HSE06 run on Heusler GaCo2Hf, neutral cobalt on the hafnium site, 32-atom cell finished: density of states within about 0.4 eV of the Fermi level = 0.442 states/eV per atom, spin polarisation near the Fermi level = -16.03 %, net spin moment of the cell = 21.07 μB, largest spin moment on one atom = 2.187 μB
HSE06 run on Ti5NbC3 (titanium niobium carbide) [C2/m], titanium-site magnesium (site 2 of 4), 1 in 20 finished: density of states within about 0.4 eV of the Fermi level = 0.418 states/eV per atom
HSE06 run on ScPtZn intermetallic [Cmcm], neutral scandium on the zinc site, 36-atom cell finished: density of states within about 0.4 eV of the Fermi level = 0.381 states/eV per atom
r²SCAN run on BaPd4B (barium palladium boride) [Pnma], neutral barium vacancy, 24-atom cell finished: density of states within about 0.4 eV of the Fermi level = 0.288 states/eV per atom
HSE06 run on Sc3O [P63/mcm], neutral Sc interstitial, 24-atom cell finished: density of states within about 0.4 eV of the Fermi level = 0.603 states/eV per atom
HSE06 run on UO2 [Fm-3m], N substituting for O, 1 in 16 (remark: doubtful: the cells may be in different spin or electronic states, so their differences needn't come from the stated change) finished: density of states within about 0.4 eV of the Fermi level = 0.392 states/eV per atom, spin polarisation near the Fermi level = 100 %
HSE12s run on Ta7NbN8 (tantalum niobium nitride) [P-6m2] finished: density of states within about 0.4 eV of the Fermi level = 0.123 states/eV per atom, energy of mixing from NbN and TaN in the P63/mmc structure = -2.684 meV/atom
r²SCAN run on HfZr3WC5 [R3m] (remark: doubtful: the cells may differ in a second way, such as a distortion that only some of them made, so their differences needn't come from the stated change) finished: density of states within about 0.4 eV of the Fermi level = 0.208 states/eV per atom
HSEsol run on Pt5Se8Te2 [P3m1] finished: density of states within about 0.4 eV of the Fermi level = 0.217 states/eV per atom
GGA-PBEsol run on Au6CuIn3 intermetallic [R-3], gold-site gallium (next to 5 Au, 1 Cu and 5 In), 1 in 24 finished: density of states within about 0.4 eV of the Fermi level = 0.309 states/eV per atom
r²SCAN run on RuZn3Cd3 intermetallic [C2/m] finished: density of states within about 0.4 eV of the Fermi level = 0.371 states/eV per atom, energy of mixing from RuZn6 and RuCd6 in the Fm-3m structure = 75.67 meV/atom
r²SCAN run on Cu3Au-type Ir3Ti, titanium-site manganese, 1 in 8 finished: density of states within about 0.4 eV of the Fermi level = 0.750 states/eV per atom, spin polarisation near the Fermi level = 9.68 %, net spin moment of the cell = 2.13 μB, largest spin moment on one atom = 3.492 μB
r²SCAN run on Cr4SnS8 (chromium tin sulfide) [F-43m] finished: density of states within about 0.4 eV of the Fermi level = 0.266 states/eV per atom, spin polarisation near the Fermi level = 91.68 %, largest spin moment on one atom = 2.887 μB
GGA-PBEsol run on Ba2LaPd4Sn3 intermetallic [C222], barium-site strontium, 1 in 6 finished: density of states within about 0.4 eV of the Fermi level = 0.603 states/eV per atom
OFR2 run on Zn4PS2Cl [I4/mmm] finished: density of states within about 0.4 eV of the Fermi level = 0.177 states/eV per atom
r²SCAN run on tantalum disilicide (TaSi2) [P3_112], tantalum-site chromium, 1 in 9 finished: density of states within about 0.4 eV of the Fermi level = 0.295 states/eV per atom